First-principles data

The reaction In-O + H2S → In-SH + H-O of one molecule with one In-O bond in In2O3 glass (one scissile bond of 2.12 Å selected for a low-lying transition state, with 6 O around the target In and 3 In around the leaving O, whose other bonds are at 93° and 102° to it) was studied in PBE0-D3(BJ) on r2SCAN+rVV10 geometries (remark: a learned potential made the glass; the molecule falls apart with no barrier), where its computed Eg (supercell, Γ, product state) equals 2.55 eV.
Vacancy-assisted La migration in Mo3Si (Pm-3n, no. 223) (substitutional on the Mo site, paired with a Mo vacancy, chemical potentials limited by the elemental phases or spontaneous vacancy formation, competing compounds neglected) was studied in RPBE on r2SCAN geometries (remark: the same calculation in r2SCAN missed its lab check; diffusion in real samples may be far faster), where its activation energy for diffusion including vacancy formation in the molybdenum-rich limit equals 3.70 eV and its activation energy for diffusion including vacancy formation in the silicon-rich limit equals 3.29 eV.
an N dangling bond back-bonded to two Si with H added, near the interface of Si3N4 with the polar faces of GaN (interface 1 between GaN (Ga face, (0001)) and amorphous Si3N4, 5.4 Å into the Si3N4) was studied in r2SCAN (remark: one site in one model; a lower structure may be missing; not checked against measurements), where its energy change upon passivation, with atoms supplied by or released as H2 molecules and the Fermi energy at the center of the GaN bandgap (negative when exothermic) equals -2.30 eV.
Within PBEsol, the band of the antisymmetric deformation of CH3 bonded to Si (mixed with the antisymmetric deformation of CH3 bonded to N; umbrella of CH3 bonded to N; 7 modes per cell) at the reacting site after the step SiMe3(NMe2) → SiMe3* + NMe2* on ruthenium(0001) carrying a quarter monolayer of oxygen in hcp hollows, (2×2) (cell covering 1.0 square nanometres) (remark: not checked against measurements; the product may have lower forms) is found to have an IR intensity per cell from the dynamic dipole normal to the surface of 6.2 km/mol.
Within r2SCAN on HSE06 geometries, a Hg-on-Si substitution (Hg_Si) in β-Si3N4 (charge -3, spin 1/2, about Cs symmetry, nucleus: N with 2 Si at 1.65 Å and 1 Hg at 2.21 Å, 2.21 Å from the atom with the most spin) (remark: this charge is never the stable one) is found to have a ¹⁴N nuclear quadrupole coupling constant of -1.41 MHz and a N↑ − N↓ in the atom's Voronoi cell of 0.154 electrons.
The reaction O-Ta(NMe2)4* → O-TaH(NMe2)3* + MeN=CH2 (β-hydride elimination; following O-H* + Ta(NMe2)5 → O-Ta(NMe2)4* + HNMe2; the grafted Ta is bonded to one O of the surface) on α-cristobalite SiO2(101) surface with 4.9 single silanol groups/nm² (calculated in a cell of 1.63 square nanometers) was studied in rev-vdW-DF2//r2SCAN+rVV10 (remark: not checked against measurements), where its reaction energy ΔE with the products at infinite separation equals 2.08 eV, its reaction energy, separated-product limit, at the best site found equals 1.86 eV, its reaction energy to the adsorbed products, before desorption equals 1.71 eV and its energy required to desorb the gaseous product equals 0.37 eV.
The band of the O-H stretch of OH bonded to two Al (one mode per cell) at the reacting site after the step O-H* + RuCp2 → O-Ru(C5H5)* + CpH on OH-terminated α-Al2O3(0001) with 15.3 bridging OH nm⁻² (cell covering 1.4 square nanometres) was studied in rev-vdW-DF2 (remark: such values missed their lab check in r2SCAN+rVV10; the product may have lower forms), where its harmonic vibrational wavenumber ν̃ equals 3675 cm⁻¹.
Co at the Σ5 CSL twist boundary on the (001) plane of fcc Ir (Ir-site substitution, solute areal density 1.35 nm⁻²) was studied in PBEsol + Landauer transport (remark: the same calculation in r2SCAN missed its lab check on pure metals' clean boundaries; what a magnetic solute adds depends strongly on the functional; the functionals differ on the solute's moment; may not be converged), where its additional specific resistance due to the solute equals 0.020 fΩ m², its specific resistance equals 0.621 fΩ m², its average electron reflection coefficient equals 55.9 % and its Landauer conductance divided by cross-sectional area equals 0.9006 ×10¹⁵ S/m².
Within PBEsol at r2SCAN's lattice, a complex of a vanadium-on-Si substitution and a C interstitial in 4H-SiC (4H polytype, charge 0, Cs symmetry, local vibrational mode: the 2nd highest of 3, an asymmetric Si-C-V stretch) (remark: may lie within the host's longitudinal optical band) is found to have an ω_harm of 991 cm⁻¹.
Ir on Al's site in wurtzite AlN (P63mc) (net spin 2 μB at charge 0 and 3 μB at charge -1) was studied in HSE06 (remark: such values missed their lab check), where its energy released on relaxing charge state 0 from the equilibrium geometry of charge state -1 to its own equals 0.92 eV, its SHR in charge state 0, from the geometry of charge state -1 equals 46, its effective harmonic phonon energy of the q = 0 potential energy curve in the 0/-1 configuration coordinate diagram equals 16 meV, its energy released on relaxing charge state -1 from the equilibrium geometry of charge state 0 to its own equals 1.03 eV, its SHR in charge state -1, from the geometry of charge state 0 equals 48 and its effective harmonic phonon energy of the q = -1 potential energy curve in the 0/-1 configuration coordinate diagram equals 18 meV.
A Ga atom (with a share of the trapped electrons; neighbours O at 1.90, 1.93 and 2.04 Å; nearest metal Zn at 2.60 Å; 1.69 Å from the defect) at an O vacancy (charge 0; the missing O was bonded to 1 In, 1 Ga and 1 Zn; nearest metals Ga at 1.7 Å, Zn at 1.9 Å, In at 2.4 Å, Zn at 3.0 Å and Zn at 3.5 Å) in a-InGaZnO (In:Ga:Zn = 4:2:3) was studied in HSE06 ΔSCF on r2SCAN geometries (remark: not checked against measurements; a learned potential made the glass), where its Ga 2p core-level binding energy shift relative to the Ga average in the defect-free film equals -0.83 eV.
the elementary step CH3C(O)O* + * → CH3CO* + O* on Pt(111) was studied in r2SCAN+rVV10//rev-vdW-DF2 (remark: not checked against measurements), where its energy of reaction with all species adsorbed separately equals 0.54 eV.
Within HSE06-D3(BJ)//r2SCAN+rVV10, the reaction Zr(NMe2)2* + F* + HNMe2(g) → Zr(NMe2)3* + HF(g) at a top Zr atom (originally bonded to 6 F) on β-ZrF4(-111) (1.80 nm² cell) (remark: not checked against measurements; a state may be metastable) is found to have a reaction energy ΔE for taking up the ligand of 1.22 eV.
The etch step (*Ge)(*Si)(*SiH)GeH + HCl(g) → (*Ge)(*Si)GeHCl + *SiH2 (HCl breaking the Ge-Si dimer bond) on Si0.5Ge0.5(100)-(2×1), with one H on each dimer atom (at the Ge that starts bonded to H at 1.54, Si at 2.40, Si at 2.46 and Ge at 2.44 Å, whose 2.46 Å bond breaks, 1.22 nm² cell) was studied in HSE06-D3(BJ)//r2SCAN+rVV10 (remark: r2SCAN+rVV10 missed its lab check on barriers; a lower path may exist; one random arrangement of the alloy), where its ΔE‡ relative to the adsorbed reactants equals 1.59 eV, its relative TS energy (separated reactants = 0) equals 1.34 eV, its reverse activation barrier equals 2.03 eV and its overall activation energy (maximum energy increase from any state to any subsequent state) equals 1.59 eV.
An O atom (bonded to 2 Si at 1.64 Å with an angle of 149°; 1.6 Å from the defect's centre; at the Si/SiO2 interface at the channel's lower face) at a Si dangling bond (backed by two Si and one O) (charge 0; spin moment 1 μB; 0.5 Å into the Si from the Si/SiO2 interface at the channel's lower face) in a stack of ZrO2/SiO2/Si(001) was studied in HSE06 ΔSCF (remark: atoms' shifts narrowly missed their lab check; one small model of the interface; the mean of any spin-split line), where its O 1s XPS peak shift on the binding-energy scale, measured from the mean position inside the defect-free amorphous SiO2 covering the top of the channel equals -1.25 eV.
Within PBEsol ΔSCF on r2SCAN geometries, a Hf atom (bonded to 7 O at 2.15 to 2.28 Å and 1 N at 2.19 Å; bonded to the added N; 3.1 Å into the monoclinic HfO2(010) from the electrode's outer plane) at N on O's site (2.1 Å into the monoclinic HfO2(010) from the electrode's outer plane) in a stack of MIM structure with a monoclinic HfO2(010) dielectric, TiN(001) electrodes and 3.7 × 10¹⁴ cm⁻² of excess O (remark: atoms' shifts narrowly missed their lab check; one small model of the interface; the frozen core made Hf's shifts 21% too large in test molecules) is found to have a XPS binding-energy shift of Hf 4f from the same atom's defect-free value of -0.19 eV, an initial-state contribution to the Hf 4f core-level shift relative to the same atom without the defect of -0.17 eV and a Hf 4f chemical shift due to final-state effects, relative to the same atom in the defect-free system of -0.02 eV.
Within LAK ΔSCF on r2SCAN geometries, a metal with a share of the trapped electrons at an O vacancy holding one H (charge -1; with two electrons trapped on metals) in a-InGaZnO (In:Ga:Zn = 2:1:2) (remark: not checked against measurements; a learned potential made the glass; most sites may ionize in a larger cell; some sites include a lasting rearrangement of the glass; most sites are probably less stable than at charge +1) is found to have a 1σ of the Zn 2p CLS (N = 5 sites with Zn as that atom) of 0.41 eV.
Within r2SCAN with half a core hole, an O atom (neighbours Ga at 1.80 Å (which has 4 O), Ga at 1.86 Å (4 O), Zn at 1.99 Å (4 O)) in gallium zinc oxide (amorphous, 5 Ga per 1 Zn) (non-defective cell, melt-quench realization 3, spectrum broadened by 1 eV, photon energies calibrated using the experimental ZnO peak) (remark: such values missed their lab check; a learned potential made the glass) is found to have an O K-edge XANES onset energy at σ = 0.25 Mb of 532.56 eV, a center of gravity of the O K-edge absorption from 528 to 548 eV of 539.19 eV and an O K-edge XAS peak position (only peak) of 536.7 eV.
The reaction Cl(g) + H* → HCl(g) (abstraction by a radical) at a surface Si atom on (111)-oriented Si surface capped with H atoms (calculated in a cell of 1.15 square nanometers) was studied in HSE06-D3(BJ)//r2SCAN+rVV10 with a ωB97M-V cluster correction (remark: not checked against measurements; other bonds change too), where its reaction energy with reactants and products at infinite separation equals -1.00 eV, its pre-desorption reaction energy E_rxn (vs. separated reactants) equals -1.14 eV and its energy required to desorb the gaseous product equals 0.14 eV.
the exchange reaction IrH2F4(g) + AlH3(g) → IrH3F3(g) + AlH2F(g) was studied in ωB97X-D3(BJ) (remark: a species has a lower, rearranged form; a species is a high-lying quartet, not what would really form), where its r_Ir–H (new bond in product 1) equals 1.58 Å, its first-product Mayer bond order for the newly created Ir–H bond equals 0.85 and its net atomic charge of Ir in the first product by Hirshfeld partitioning equals 0.54 e.
The recoil ejection of HfF from the surface of hydroxylated monoclinic HfO2(001), with 7.6 bridging OH per nm², then modified (OH replaced by F: 0.9 per nm²) (HfF with its shared ligands kicked outward normal to the surface, its Hf bonded to 5 surface O atoms and its F atoms making 1 bonds to surface Hf, Hf 1.75 Å under the uppermost atom, 1.06 nm², 0 K) was studied in r2SCAN, where its mean Bader charge on the bonded O neighbors before the kick equals -1.31 e.
Ni(EtCp)2 adsorbed on Al/Ni-terminated NiAl(110) precovered with 1.8 CH3CH(CH2)CH3 per nm² (1.64 nm² cell) was studied in r2SCAN+rVV10//rev-vdW-DF2 (remark: the same calculation in rev-vdW-DF2 missed its lab check on clean surfaces; it binds differently on the clean surface), where its ΔE_ads relative to the clean surface (positive = weaker adsorption) equals 0.30 eV.
A complex of an O-on-P substitution and a S-on-P substitution (O_P–S_P) in GaP (charge +1, spin 1/2, about Cs symmetry, nucleus: P with 4 Ga at 2.34 to 2.37 Å, 6.03 Å from the atom with the most spin) was studied in PBEsol on HSE06 geometries (remark: this charge is never the stable one; the isotropic part lacks core polarization; in a test radical the isotropic part was over 25% off the all-electron value), where its ³¹P isotropic hyperfine interaction a_iso equals 20.8 MHz and its axial hyperfine parameter b of phosphorus-31 (with A∥ = a + 2b) equals 4.45 MHz.
Within rev-vdW-DF2 with HSE06 band edges, a Na-on-Al substitution (Na_Al) in Ga3AlP4 (P-43m, no. 215) (ordered alloy, chemical potentials referenced to the elemental phases) (remark: not checked against measurements) is found to have a formation energy with the Fermi level at midgap of 2.98 eV and a most stable charge state with the Fermi level at midgap of -2 e.
Within DD-r2SCAN, a C-on-O substitution (C_O) in hexagonal La2O3 (net magnetization 1 μB (q = +3), 2 μB (q = +2), metastable geometry for q = +2) (remark: one charge is never the lowest (negative U); such values missed their lab check) is found to have an energy released on relaxing charge state +3 from the equilibrium geometry of charge state +2 to its own of 1.19 eV, a SHR in charge state +3, from the geometry of charge state +2 of 51, an effective harmonic phonon energy of the q = +3 potential energy curve in the +3/+2 configuration coordinate diagram of 19 meV, an energy released on relaxing charge state +2 from the equilibrium geometry of charge state +3 to its own of 1.18 eV, a SHR in charge state +2, from the geometry of charge state +3 of 51 and an effective harmonic phonon energy of the q = +2 potential energy curve in the +3/+2 configuration coordinate diagram of 19 meV.
interfacial Sn in the Ru(0001)/Ti-TiN(111) coincidence interface (Ti-terminated TiN) (most open Ru site, solute density 1/1.01 nm⁻², coincidence cell 16:13, twist 13.9°, ε(TiN) = 0.3%, 0.3%) was studied in r2SCAN (remark: not checked against measurements; an idealized interface, with no sites tried inside the TiN), where its impurity segregation energy with respect to the substitutional position in bulk Ru (negative = attractive) equals -0.59 eV.
Within PBEsol ΔSCF on HSE06 geometries, an O atom (bonded to 3 Hf at 2.00 to 2.10 Å; 2.3 Å from the defect's centre; 3.2 Å into the amorphous HfO2 from the interface) at an O vacancy (charge +2; 5.5 Å into the amorphous HfO2 from the interface) in a stack of amorphous In3GaZn2O8 with an amorphous HfO2 overlayer (remark: atoms' shifts narrowly missed their lab check; one small model of the interface; includes a wider rearrangement of the stack; atoms move off their sites; not converged with the cell's size) is found to have a XPS binding-energy shift of O 1s from the same atom's defect-free value of 0.37 eV and an initial-state contribution to the O 1s core-level shift relative to the same atom without the defect of 0.35 eV.
Within one-shot HSE06 on r2SCAN+rVV10 orbitals and geometries, a slab model of the orthorhombic Pca21 ZrO2 (011) surface (free-standing, 10 cation layers) (bulk polarization along c, pristine surfaces) (remark: not checked against measurements; includes the effect of the field from its faces' net charge; it may have no barrier to the lower form; only metastable) is found to have a slab energy in excess of the bulk crystal divided by the total area of both surfaces of 1.726 J/m2 and an energy above the bulk monoclinic (P21/c) polymorph of 470.0 meV per cation.
Within rev-vdW-DF2, a bilayer of α-In2Se3-type Al2Te3 (fourfold side down) on α-In2Se3-type Al2Te3 (fourfold side up) in AcBbA AcCbA stacking (site order: bottom to top, uppercase = anion) (remark: not checked against measurements; sensitive to the choice of valence shells) is found to have an energy relative to AcBbA BaAcB stacking of 84.59 meV per unit cell and a perpendicular distance between facing atomic planes of neighbouring layers of 4.232 Å.
An O atom (neighbours Ga at 1.85 Å (which has 4 O), In at 2.15 Å (6 O), In at 2.20 Å (5 O)) in amorphous In-Ga-Zn oxide (In:Ga:Zn = 5:1:3) (defect-free, quenched sample 5, 1 eV broadening, energy scale calibrated to ZnO's measured peak) was studied in r2SCAN with a full core hole (remark: not checked against measurements; a learned potential made the glass), where its O K-edge absorption cross section at the 1st of 2 peaks equals 0.92 Mb and its O K-edge absorption cross section at the 2nd of 2 peaks equals 0.95 Mb.
An O atom (bonded to 1 In and 3 Zn; 2.69 Å from the defect) at interstitial H (charge -1; as H on metal; nearest metals Zn at 1.6 Å, Zn at 1.7 Å, Zn at 2.0 Å, Zn at 2.6 Å and Zn at 3.4 Å) in amorphous In-Zn oxide (In:Zn = 1:3) was studied in r2SCAN (remark: not checked against measurements; a learned potential made the glass; usually not the lowest form at this charge; without the cell's charged background, about 0.2 eV higher per unit of positive charge; with the core hole its sign may differ), where its initial-state contribution to the O 1s binding energy shift from the average over O atoms in the defect-free film equals -0.55 eV and its O 1s binding energy shift in the initial-state approximation, relative to the same atom without the defect equals -0.15 eV.
Within rev-vdW-DF2, subsurface interstitial F under the Co/Si-terminated CoSi2(110) surface (1.2 F atoms/nm², most stable site up to 2.15 Å deep) is found to have a vertical position of F above the clean surface's outermost atoms of -1.88 Å, a F–Si NN distance of 1.83 Å, a F–Co NN distance of 1.92 Å and a Bader charge of the fluorine atom of -0.94 e.